Calculated properties

| crystal | case | method | remark | result |
|---|---|---|---|---|
| amorphous HfO2 with 6.7 OH per nm² | reaction O-H* + ZrCl4 → O-ZrCl3* + HCl at a full inhibitor layer of (dimethylamino)trimethylsilane (bound by SiMe3(NMe2) + H* → SiC3H9* + C2H7N; 2.5 per nm²), 1.19 nm² cell, gas at 10 Pa | transition-state theory on HSE06-D3(BJ)//r²SCAN+rVV10 | not checked against measurements; one patch of a glass that a learned potential made; with estimated vibrations | Arrhenius activation energy of the reaction from the adsorbed state at 250 °C 0.95 eV; log10 k_fwd (k_fwd in s⁻¹, adsorbed reactant) at 250 °C 3.9; log10 of the backward rate constant (s⁻¹) at 250 °C 10.0; log10 of the reactive uptake coefficient at 250 °C -1.0 |
| clean TiN (100) facet | reaction Ir(acac)3 → IrC5H7O2* + C5H7O2* + C5H7O2* (in which further bonds part too; Ir(acac)3 = tris(acetylacetonato)iridium), 10 Pa gas pressure, 1.78 nm² cell | transition-state theory on r²SCAN+rVV10 | this method missed its lab check on sticking probabilities; a structure isn't fully relaxed; other bonds change too; the adsorbed molecule has a nearly broken bond | lg(r_net / s⁻¹) per site, competing pathways excluded, T = 150 °C 4.1; lg(r_net / s⁻¹) per site, competing pathways excluded, T = 250 °C 4.0; lg(r_net / s⁻¹) per site, competing pathways excluded, T = 350 °C 4.0; lg(r_net / s⁻¹) per site, competing pathways excluded, T = 450 °C 3.9 |
| amorphous SiO2 with 4.1 OH per nm² | TiBr4 adsorbed on a full inhibitor layer of (dimethylamino)trimethylsilane (bound by SiMe3(NMe2) + H* → SiC3H9* + C2H7N; 2.8 per nm²), 1.45 nm² cell | transition-state theory on HSE06-D3(BJ)//r²SCAN+rVV10 | not checked against measurements; one patch of a glass that a learned potential made; the slab has a lower form; with estimated vibrations | log10 of the molecular desorption rate constant in s⁻¹ at 250 °C 11.6; log10 of the molecular desorption rate constant in s⁻¹ at 400 °C 12.8 |
| clean (0001) surface of ruthenium | reaction [C3H4F3S]* + Hf(NMe2)4 → NMe2* + [C3H4F3S]Hf(NMe2)3 (Hf(NMe2)4 = tetrakis(dimethylamido)hafnium) at a full inhibitor layer of CF3C2H4SH (bound by CF3C2H4SH → C3H4SF3* + ½ H2; 5.7 per nm²), A = 1.57 nm² per cell | r²SCAN+rVV10 | not checked against measurements; a surface atom is drawn up, over an unknown barrier; an inhibitor lifts off the surface, over an unknown barrier; from a constrained structure, not a true saddle | transition-state energy referenced to the reactants at infinite separation 7.61 eV; reaction barrier from the adsorbed state 8.14 eV |
| W(110)-(2×1)-O (0.5 ML, threefold hollow sites) | reaction [C6H6N]* + Ru(EtCp)2 → EtCp* + [C6H6N]Ru(EtCp) (Ru(EtCp)2 = bis(ethylcyclopentadienyl)ruthenium) at a full inhibitor layer of aniline (bound by aniline → C6H6N* + ½ H2; 3.5 per nm²), less one molecule per cell,, A = 1.70 nm² per cell | rev-vdW-DF2//r²SCAN+rVV10 | not checked against measurements; a lower path may exist; an inhibitor lifts off the surface, over an unknown barrier; from a constrained structure, not a true saddle | transition-state energy referenced to the reactants at infinite separation 2.63 eV; reaction barrier from the adsorbed state 3.62 eV |